Simulation summary

Task: estimate the r2SCAN meta-GGA result for the (101) surface of tetragonal ordered Mg0.5Zn0.5Ir2Ga [P4/mmm] (terminated by MgZn over 2 Ir).
Answer: work function φ 3.8 eV

Q: What does DD-RSH-CAM give for a Tm dopant on an Ag site in orthorhombic Ag2ZrSe2O6F2 [Cmce] (Wyckoff 8d, x = 0.22, y = 0, z = 0) (remark: further charges may be stable; 4f levels left out)?
A: The (2+/0) CTL above the VBM is 3.75 eV and the (2+/0) CTL below the CBM is 1.79 eV.

Q: What does r2SCAN+rVV10 with HSE06 band edges give for a Cd monovacancy in monoclinic ordered Cd0.5Zn0.5Se [Cm] (2a (0, 0, 0))?
A: The (−/2−) CTL above the VBM is 0.92 eV and the (−/2−) CTL below the CBM is 0.92 eV.

Task: estimate the HSE06 hybrid DFT result for a Sr–Ti defect pair (Sr_Hf–Ti_Hf) in monoclinic ordered Hf0.5Zr0.5O2 [Pc] (ordered alloy phase) (remark: the host may rearrange around Sr_Hf–Ti_Hf(+1); a lower state of Sr_Hf–Ti_Hf(+1) may be missing; the host may rearrange around Sr_Hf–Ti_Hf(0)).
Answer: (+/0) CTL above the VBM 0.67 eV and donor ionization energy (+/0) 4.91 eV

Task: estimate the r2SCAN with HSE06 band edges result for interstitial Ca in Ca3AsN [Pnma] (remark: further charges may be stable).
Answer: (2+/+) CTL above the VBM 1.67 eV, (2+/+) CTL below the CBM 0.04 eV, (+/0) CTL above the VBM 1.69 eV and donor ionization energy (+/0) 0.01 eV

Q: What does r2SCAN meta-GGA give for the (0001) surface of rhombohedral NiFeTi2Sb2 [R3m] (terminated by Sb over Ni, from the bulk band edges)?
A: The IP is 5.2 eV.

Task: estimate the r2SCAN meta-GGA result for the (100) surface of cubic Zn4P6N12Se [I-43m] (terminated by 2 N over P4Se).
Answer: work function φ 6.5 eV

Q: What does r2SCAN with HSE06 band edges give for a Ho dopant on a Sr site in cubic CoSrKH6 [F-43m] (remark: further charges may be stable)?
A: The number of unpaired electrons outside 4f shells in charge state +1 is 0.00 and the number of unpaired electrons outside 4f shells in charge state 0 is 1.

Q: What does HSE06 hybrid DFT give for H in an interstitial position in wurtzite indium monoantimonide [P63mc]?
A: The (+/0) CTL above the VBM is 0.37 eV and the donor ionization energy (+/0) is 0.00 eV.

Task: estimate the r2SCAN with HSE06 band edges result for Al on Ti's site in LiNbO3-type ZnTiO3 [R3c] (in the growth that favours it most) (remark: further charges may be stable).
Answer: defect formation energy at the valence band maximum (q = +1) 1.56 eV, defect formation energy at the valence band maximum (q = 0) 2.02 eV and defect formation energy at the valence band maximum (q = -1) 2.65 eV

Task: estimate the r2SCAN meta-GGA result for the (101) surface of orthorhombic distrontium germanide [Pnma] (terminated by Sr over Ge).
Answer: work function φ 2.5 eV

Task: estimate the r2SCAN meta-GGA result for the Co_Ti–Ti_Co double antisite in orthorhombic CoTiAs [Pnma] (charge: 0).
Answer: swap energy ΔE_swap for two nearby atoms 2.87 eV